Calculated properties

a-InGaZnO₄, O atom (neighbours Ga at 1.98 Å (which has 5 O), Zn at 2.01 Å (4 O), In at 2.11 Å (5 O), In at 2.53 Å (6 O); 2.36 Å from the defect) at interstitial H (charge 0; as H on metal; nearest metals Zn at 1.7 Å, Ga at 2.4 Å, In at 2.7 Å, Zn at 2.8 Å and Ga at 2.9 Å) by r2SCAN (remark: a learned potential made the glass; the structure isn't a minimum in HSE06; this form is never the stable one in HSE06) → l = 0 component of the spin population in the atom's PAW augmentation sphere 0.008 electrons, p contribution to the atom's net spin in its projector augmented-wave (PAW) sphere 0.146 electrons